r²SCAN run on orthorhombic Sc2Hf4AsP [Amm2], superlattice with a 1 + 1 repeat finished: mean separation ⟨d⟩ between phosphorus and its 9 closest neighbors = 2.777 angstrom